Calculated properties

r2SCAN predicts that a Ga vacancy near the interface of HfO2 on GaN(0001) (1.6 Å into the GaN from interface 2, the N face, (000-1), of GaN against HfO2, at a site bonded to 4 N) (remark: one site in one model; the defect moves or rebonds away from this site; includes a wider rearrangement of the stack; not converged with the cell's size; the same calculation in HSE06 missed its lab check) has a transition level above valence band of GaN (+4/+2) of 0.37 eV.
ωB97M-V with measured sublimation enthalpies predicts that the reaction Pt(CH3)3Cp(g) + CH3CH2I(g) + 2 H2(g) → Pt(s) + CpH(g) + C2H4(g) + 3 CH4(g) + HI(g) (remark: this method missed its lab check) has a reaction enthalpy at 298 K of -2.85 eV.
optB88-vdW//rev-vdW-DF2 predicts that N2H4* → NH2NH* + H* on Ru(10-15) with 1.2 2,3-dimethylbutadiene molecules per nm² preadsorbed (1.69 nm² cell, dmbd: 2,3-dimethylbutadiene) (remark: not checked against measurements) has a reaction energy (each species adsorbed separately) of -0.52 eV.
DD-PBE0 on HSE06 geometries predicts that a Si_C center in 3C-silicon carbide (F-43m, No. 216) (3C polytype, charge +1, spin 1/2, about Cs symmetry, nucleus: Si with 3 C at 1.86 to 1.88 Å and 1 Si at 2.16 Å, 2.16 Å from the atom with the most spin, mean of 2 alike) has a net spin on the atom (in its Voronoi cell) of 0.017 electrons.
PW6B95-D3(BJ)//ωB97X-D3(BJ) predicts that the gas-phase protolysis IrF5I + HI → IrF4I2 + HF (remark: the same calculation in ωB97M-V missed its lab check on transition metals' reaction enthalpies; a species has a lower, rearranged form; strong spin-orbit coupling is left out) has a reaction enthalpy at 298 K of -105.9 kJ/mol.
BEEF-vdW on rev-vdW-DF2 geometries gives an ordered monolayer of the thiol C12H10S (R-SH → RS* + ½ H2, R = biphenyl-4-yl) on bare Rh(111) surface (remark: this kind of calculation missed its lab check) a packing density with the lowest energy per molecule (out of 3.22, 4.02 and 4.6) of 3.22 molecules/nm².
LAK on r2SCAN geometries predicts that an O atom (bonded to 4 Ga; to 3 Ga without the defect; 3.78 Å from the defect) at an O vacancy (charge +2; the missing O was bonded to 3 Ga; nearest metals Ga at 2.0 Å, Ga at 2.0 Å, Ga at 2.3 Å, Ga at 2.8 Å and Ga at 3.0 Å) in indium gallium oxide (amorphous, 1 In per 5 Ga) (remark: such values missed their lab check; a learned potential made the glass) has a quadrupole coupling C_Q of ¹⁷O of 3.97 MHz.
r2SCAN gives an In atom (bonded to 5 O; to 6 O without the defect; 3.31 Å from the defect) at an O vacancy (charge +2; the missing O was bonded to 4 Zn; nearest metals Zn at 2.0 Å, Zn at 2.4 Å, Zn at 2.8 Å, Zn at 2.8 Å and Zn at 3.1 Å) in indium zinc oxide (amorphous, 1 In per 2 Zn) (remark: not checked against measurements; a learned potential made the glass; includes a lasting rearrangement of the glass; without the cell's charged background, about 0.2 eV higher per unit of positive charge; with the core hole its sign may differ) an initial-state In 1s binding-energy shift (relative to its element's mean in the defect-free film) of 0.44 eV and an initial-state In 1s binding-energy shift (relative to the same atom without the defect) of 0.38 eV.
harmonic transition-state theory on rev-vdW-DF2 gives the elementary step Al(CH3)3* → Al(CH3)2* + CH3* on IrAl(110) (Al/Ir termination) precovered with 7.8 Cl per nm² (in-plane cell area 1.02 nm²) (remark: this method missed its lab check on clean surfaces' barriers; the layer rearranges into a higher form than its reference, and a lower one may exist; only an estimate, as no saddle converged) a log10 of the backward rate constant in s⁻¹ (300 °C, per site at unit coverages) of 9.7.
r2SCAN predicts that an O atom (bonded to 2 In and 1 Ga; 3.11 Å from the defect) at interstitial H (charge -1; as a hydroxyl; nearest metals In at 2.6 Å, Ga at 2.7 Å, In at 2.8 Å, Ga at 2.8 Å and In at 2.8 Å) in amorphous indium gallium zinc oxide with an atomic ratio of In:Ga:Zn = 2:2:1 (remark: such values missed their lab check; a learned potential made the glass; metals trap two of the electrons, and in HSE06 such forms are almost never as stable as charge +1; includes a lasting rearrangement of the glass) has a quadrupole coupling C_Q of ¹⁷O of 4.58 MHz and a field-gradient asymmetry η of 0.72.
HSE06 predicts that O interstitial in amorphous In-Ga-Zn-O (In:Ga:Zn = 1:2:1) (at a site where it rests at charge 0 as a peroxide ion, with O bonded to Ga at 1.93 Å, Zn at 1.99 Å, and O bonded to Ga at 1.84 Å) (remark: a learned potential made the glass; not checked against measurements, and a related check on crystals missed; the RPA puts such levels lower in energy; one site in one model) has a transition level below conduction band (0/-2) of 1.17 eV.
r2SCAN+rVV10 predicts that monoclinic (P21/c) ZrO2 with Sr on 3.12% of the cation sites and Nb on 6.25% of the cation sites (stress-free, one quasi-random Zr29Nb2SrO64 cell) (remark: not checked against measurements) has a Hill bulk modulus of 161 GPa and a Hill shear modulus of 91 GPa.
r2SCAN predicts that an O vacancy beside 2 Y dopants that replace 2 Hf near the m-HfO2(001)/amorphous SiO2 interface (defect depth 0.7 Å from interface 1, host m-HfO2) (remark: one site in one model; not checked against measurements) has a passivation reaction energy (negative if exothermic) exchanging atoms with hcp Y and hcp Hf (Fermi level at mid-gap of monoclinic HfO2) of -1.26 eV.
r2SCAN+rVV10 gives the etch step (*O)2SiF2 + HF(g) + H2O(g) → (*O)SiF3 + *OH + H2O(g) (HF breaking the Si-O back bond, with H2O as the proton's relay; once the site has reacted with 1 HF) on amorphous SiO2 surface with 4.1 fluorine atoms per square nanometer (Si site with initial bond lengths Si-F 1.56, 1.57 Å and Si-O 1.60, 1.60 Å, breaking the 1.60 Å bond, 1.45 nm² cell) (remark: not checked against measurements; one patch of a glass that a learned potential made; one site of one small amorphous model; the surface is metastable, as it has a lower form) a co-adsorption energy of both molecules before reaction (negative if bound) of -1.09 eV, a reaction energy (from the separated reactants to the separated products) of -0.73 eV, a reaction energy (from the separated reactants to the adsorbed products, before desorption) of -1.31 eV and a desorption energy of the gaseous product of 0.57 eV.
optB86b-vdW on r2SCAN geometries predicts that Si migration by the vacancy mechanism in NiAl (Pm-3m) (starting from Si on Ni's site and a vacancy of Ni, whose lowest pair has Si moved to Al's site, rich limits set by the pure elements or spontaneous vacancies, ignoring other compounds) (remark: the same calculation in r2SCAN missed its lab check; an upper bound; diffusion in real samples may be far faster) has an activation energy of diffusion with equilibrium vacancies (Ni-rich) of 2.88 eV and an activation energy of diffusion with equilibrium vacancies (Al-rich) of 1.82 eV.
HISS + transition-state theory with r2SCAN prefactors gives one Cl atom replacing one O atom in amorphous In-Ga-Zn oxide (In:Ga:Zn atomic ratio 2:3:1) (site-averaged value) (remark: a learned potential made the glass; not checked against measurements; a lower hop is often missed; one hop doesn't show how mobile it is) a log10 of the lowest-barrier hop's rate per second (charge +1, Cl moves to another place, at 100 °C) of -5.5, a log10 of the lowest-barrier hop's rate per second (charge +1, Cl moves to another place, at 250 °C) of -0.1 and a log10 of the lowest-barrier hop's rate per second (charge +1, Cl moves to another place, at 400 °C) of 2.9.